Simulation summary

- Ga8SrBa in No. 12, uniaxial [100] strain of -2%: GGA-PBE a 11.51 Å, b-axis lattice constant 4.668 Å, unit cell dimension c 9.057 Å, ρ 5.767 g/cm^3, nearest-neighbor distance averaged over all atoms 2.774 Å, shortest Ba nearest-neighbour distance 3.471 Å